Simulation summary

Q: What does r²SCAN+rVV10 give for Ta7Ru6B8 [P6/m]?
A: The formation energy from the elements is -0.72 eV/atom.

Q: What does LDA give for the Hf3Fe2Si3(041) surface [Cmcm] (no spin)?
A: The specific surface energy is 2.35 J m⁻².

Task: estimate the RPBE result for the Ti4C3P(01-18) surface [R-3m] (remark: on (01−18), next to C and Ti, at a higher saddle than the lowest, with the bond at 1.30 Å).
Answer: RPBE energy of the N2 dissociation transition state relative to the gas-phase molecule and clean surface 2.427 eV

Task: estimate the r2SCAN result for Ti3Nb2Ge3 [P63/mcm].
Answer: atomic volume 16.8 A^3/atom

Task: estimate the r²SCAN+rVV10 result for Bi24PtSb7S48 [P1] (remark: the magnetic order is undecided).
Answer: total magnetic moment per atom 0.01 μB/atom

Task: estimate the r²SCAN+rVV10 result for the SrGaSiH(11-20) surface [P3m1].
Answer: ionization potential (IP) 3.95 eV

Task: estimate the r2SCAN result for the Er3Ni7Be2(0001) surface [R-3m].
Answer: F adsorption energy (r2SCAN) -2.703 eV

Q: What does PBEsol give for Fe9Co7 [Pm-3m]?
A: The maximum on-site magnetic moment is 2.70 μ_B, the volume magnetization μ0M is 2.39 T, the abs(P(EF)) is 47 % and the E(lowest non-FM order) − E(FM) is 89 meV per magnetic atom.

Task: estimate the PBEsol result for Hf3Ta2Ge3 [P63/mcm].
Answer: total magnetic moment per atom 0.00 μB/atom

Task: estimate the r2SCAN result for CrPd16Si15 [Cm].
Answer: atomic volume 14.8 A^3/atom

Task: estimate the G₀W₀@r²SCAN result for BeGeAsP [Cc].
Answer: computed G₀W₀ quasiparticle band gap 1.58 eV

Q: What does r2SCAN give for the (301) surface of Co4Pd5 [I4/mmm] (remark: on (301), O next to Co, H to Pd)?
A: The r2SCAN activation energy for dissociation of adsorbed H2O is 0.84 eV, the kinetic barrier to dissociative adsorption of H2O gas with the r2SCAN meta-GGA is 0.26 eV and the r2SCAN transition-state energy for H2O dissociation is 0.263 eV.

Q: What does r2SCAN give for KNaTiO3 [C2/c]?
A: The formation energy from the elements is -2.68 eV/atom.

Q: What does r²SCAN+rVV10 give for CsSbO3 [R-3]?
A: The total magnetic moment per atom is 0.00 μB/atom.

Task: estimate the r2SCAN result for the ErPd2Ge(101) surface [Pnma].
Answer: specific surface energy 1.36 J m⁻²

Task: estimate the LDA result for the (211) surface of AuCu3-type YIn3 [Pm-3m].
Answer: E_vac − EF 3.98 eV

Q: What does r2SCAN give for HfMnNi6 [P63/mmc]?
A: The total magnetic moment per atom is 0.70 μB/atom.

Q: What does r2SCAN give for the (100) surface of VFe2Be [Fm-3m]?
A: The specific surface energy is 2.33 J m⁻².

Q: What does r²SCAN+rVV10 give for the Y5SnTe5(001) surface [C2/m]?
A: The E_vac − EF is 4.11 eV.

Q: What does r²SCAN+D4 give for the AgTa2F12(100) surface [P-1]?
A: The specific surface energy is 0.17 J m⁻².

Task: estimate the r²SCAN+rVV10 result for the Pd4Ag7Au(122) surface [P-1].
Answer: specific surface energy 1.40 J m⁻²

Q: What does HSE06 give for TiMoN2 [P-6m2] (no spin)?
A: The formation energy from the elements is -0.96 eV/atom.

Task: estimate the r2SCAN result for gadolinium indate [Ibca].
Answer: shear modulus of elasticity 54 GPa and tensile modulus 144 GPa

Task: estimate the r²SCAN+rVV10 result for Th3Pd4 [R-3].
Answer: bulk modulus 115 GPa